Computed values

We ran DFT-r2SCAN on intermetallic Sc5Pd2Bi in I4/mcm, #140 and found that its wavelength (dip in reflectance) is 510 nm and its reflectance (dip in reflectance) is 36 %.
We ran DFT-r2SCAN on vanadium ruthenium silicide (VRu3Si2) in P4/mmm, #123 and found that its wavelength (dip in reflectance) is 720 nm and its reflectance (dip in reflectance) is 47 %.
We ran r2SCAN+rVV10 on Th4GeAsTe2 in P2/m, #10 and found that its wavelength (dip in reflectance) is 620 nm and its reflectance (dip in reflectance) is 21 %.
When intermetallic LaHg2 in P6/mmm, #191 is calculated with DFT-r2SCAN, the wavelength (dip in reflectance) is 460 nm and the reflectance (dip in reflectance) is 44 %.
We ran r2SCAN+U on double perovskite BaPrMn2O6 and found that its wavelength (dip in reflectance) is 500 nm and its reflectance (dip in reflectance) is 6 %.
When intermetallic NiAu2Zn5 in I4/mmm, #139 is calculated with DFT-r2SCAN, the wavelength (dip in reflectance) is 580 nm and the reflectance (dip in reflectance) is 54 %.
When barium rhodium carbide (Ba4Rh3C5) in C2/m, #12 is calculated with DFT-r2SCAN, the wavelength (dip in reflectance) is 720 nm and the reflectance (dip in reflectance) is 29 %.
We ran DFT-r2SCAN on LaIrPt in Imma and found that its wavelength (dip in reflectance) is 400 nm and its reflectance (dip in reflectance) is 50 %.
When potassium thallium ruthenium bromide (KTl2RuBr8) in P2/m, #10 is calculated with r2SCAN+rVV10, the wavelength (dip in reflectance) is 430 nm and the reflectance (dip in reflectance) is 13 %.
We ran DFT-r2SCAN on YHfCu in I4/mmm and found that its wavelength (dip in reflectance) is 400 nm and its reflectance (dip in reflectance) is 40 %.
When barium nickel arsenide (Ba2NiAs3) in Fmmm, #69 is calculated with r2SCAN+rVV10, the wavelength (dip in reflectance) is 740 nm and the reflectance (dip in reflectance) is 39 %.
When intermetallic BaAu2Zn in Pnma, #62 is calculated with DFT-r2SCAN, the wavelength (dip in reflectance) is 500 nm and the reflectance (dip in reflectance) is 50 %.
We ran DFT-r2SCAN on intermetallic Ir4PtAl5 in P4/mmm, #123 and found that its wavelength (dip in reflectance) is 400 nm and its reflectance (dip in reflectance) is 34 %.
We ran DFT-r2SCAN on TmPt2 in Fd-3m and found that its wavelength (dip in reflectance) is 660 nm and its reflectance (dip in reflectance) is 46 %.
When MnPdAu2 in P4/mmm is calculated with DFT-r2SCAN, the wavelength (dip in reflectance) is 510 nm and the reflectance (dip in reflectance) is 56 %.
We ran DFT-r2SCAN on Mn2TaGa in P4/mmm and found that its wavelength (dip in reflectance) is 630 nm and its reflectance (dip in reflectance) is 49 %.
We ran DFT-r2SCAN on barium calcium iridium nitride (BaCaIr2N2) in P-4m2, #115 and found that its wavelength (dip in reflectance) is 540 nm and its reflectance (dip in reflectance) is 37 %.
When intermetallic Y2PdPt9 in P4/mmm, #123 is calculated with DFT-r2SCAN, the wavelength (dip in reflectance) is 620 nm and the reflectance (dip in reflectance) is 54 %.
We ran DFT-r2SCAN on intermetallic Ni7Rh in Fm-3m, #225 and found that its wavelength (dip in reflectance) is 620 nm and its reflectance (dip in reflectance) is 69 %.
When Hf4AuZn in P4/mmm is calculated with DFT-r2SCAN, the wavelength (dip in reflectance) is 520 nm and the reflectance (dip in reflectance) is 48 %.
When intermetallic CaNi2Sn2 in I4/mmm, #139 is calculated with DFT-r2SCAN, the wavelength (dip in reflectance) is 630 nm and the reflectance (dip in reflectance) is 38 %.
We ran DFT-r2SCAN on Au4InGeSb2 in Fmmm, #69 and found that its wavelength (dip in reflectance) is 670 nm and its reflectance (dip in reflectance) is 76 %.
When intermetallic ScCoAl2 in Cmcm, #63 is calculated with DFT-r2SCAN, the wavelength (dip in reflectance) is 630 nm and the reflectance (dip in reflectance) is 53 %.
When CuMn2GeS4 in I-42m, #121 is calculated with DFT-r2SCAN, the wavelength (dip in reflectance) is 570 nm and the reflectance (dip in reflectance) is 22 %.
We ran DFT-r2SCAN on silver titanium sulfide (AgTi4S8) in F-43m, #216 and found that its wavelength (dip in reflectance) is 420 nm and its reflectance (dip in reflectance) is 26 %.
When intermetallic MgZr2Ir2 in Immm, #71 is calculated with DFT-r2SCAN, the wavelength (dip in reflectance) is 540 nm and the reflectance (dip in reflectance) is 41 %.
When strontium platinum indium germanide (Sr2Pt3InGe4) in P-4m2, #115 is calculated with DFT-r2SCAN, the wavelength (dip in reflectance) is 600 nm and the reflectance (dip in reflectance) is 45 %.
We ran DFT-r2SCAN on scandium rhodium antimonide (Sc6RhSb2) in P-62m, #189 and found that its wavelength (dip in reflectance) is 520 nm and its reflectance (dip in reflectance) is 35 %.
When intermetallic Sr2Zn6Sn3 in P-62m, #189 is calculated with DFT-r2SCAN, the wavelength (dip in reflectance) is 660 nm and the reflectance (dip in reflectance) is 49 %.
We ran DFT-r2SCAN on TaZnGaAl in I-4m2 and found that its wavelength (dip in reflectance) is 740 nm and its reflectance (dip in reflectance) is 40 %.
When intermetallic BaCaRhIn2 in P4/mmm, #123 is calculated with DFT-r2SCAN, the wavelength (dip in reflectance) is 390 nm and the reflectance (dip in reflectance) is 38 %.
We ran DFT-r2SCAN on intermetallic Mg4Au2Sn in R-3m, #166 and found that its wavelength (dip in reflectance) is 650 nm and its reflectance (dip in reflectance) is 69 %.